DFT results

* MoFe3La2C4 [C222, orthorhombic]: LDA (remark: doubtful: it includes the strain energy of another functional's geometry) enthalpy of mixing ΔH_mix from the I4/mmm end members LaFe2C2 and LaMo2C2 68.84 meV/atom
* MoFeLaC2 [I-4m2, tetragonal]: RPA@r2SCAN enthalpy of mixing ΔH_mix from the I4/mmm end members LaFe2C2 and LaMo2C2 24.60 meV/atom